Simulation summary

## bare α-Al2O3(0001), N atom (bonded to 2 C and Ta, and to Al of the surface; N-C 1.49 Å, N-Ta 2.22 Å, N-surface Al 1.99 Å) of intact adsorbed Ta(NMe2)5, coverage 0.73 per nm²
r²SCAN on r²SCAN+rVV10 geometries results
remark: partly dissociated, with a bond stretched by over 18%; at best metastable, as a reacted form is lower
Bader charge of N (ground state): -1.38 e
Bader charge of N (with the core hole, counting its charge): -1.27 e
adsorbate's gain of Bader electrons with the core hole (which overstates the charge transfer): 0.12

## bare β-Si3N4(0001), surface N atom (bonded to 2 Si, and to Cl of the adsorbate; 0.3 Å below the adsorbate-free surface's top heavy atom) beside reacted ClF3 (split into Cl (on N) and 3 × F (on Si)), coverage 0.67 per nm²
r²SCAN on r²SCAN+rVV10 geometries results
remark: the surface is metastable, as it has a lower form; other products may be lower
Bader charge of N (ground state): -1.53 e
Bader charge of N (with the core hole, counting its charge): -1.25 e

## 4H-SiC (P63mc), Ti on Si's site next to interstitial N, 4H polytype, charge -1, on the Si site with 4 C at 1.88 to 1.89 Å and the C site with 4 Si at 1.88 to 1.90 Å, atom: N with 1 C at 1.38 Å, 1 Si at 1.63 Å and 1 Ti at 1.83 Å, part of the defect
DFT (r2SCAN) results
Bader charge of N (ground state): -1.71 e

## Cu(100) (clean surface), N atom (in NH2; bonded to 2 H, and to 2 Cu of the surface) of the adsorbed product of the step NH3 → NH2* + H* (NH3 dissociates at a bond to H), coverage 0.99 × 10¹⁴ cm⁻²
r²SCAN on r²SCAN+rVV10 geometries results
remark: the product may have lower forms
Bader charge of N (ground state): -1.26 e
Bader charge of N (with the core hole, counting its charge): -1.23 e
adsorbate's gain of Bader electrons with the core hole (which overstates the charge transfer): 0.54